| Crystal | System | Method | Remark | NQCC C_Q for ¹⁷O [MHz] |
|---|---|---|---|---|
| amorphous In-Zn mixed oxide with a molar In-to-Zn ratio of 1:2 | O atom (bonded to 1 In and 3 Zn; 3.55 Å from the defect) at an O vacancy holding one H (charge -1; as H on metal; the missing O was bonded to 4 Zn; nearest metals Zn at 1.8 Å, Zn at 1.8 Å, Zn at 2.0 Å, Zn at 2.1 Å and Zn at 2.9 Å) | HSE06 on r2SCAN geometries | such values missed their lab check; a learned potential made the glass; it may ionize in a larger cell; metals trap two of the electrons, and in HSE06 such forms are almost never as stable as charge +1 | -1.02 |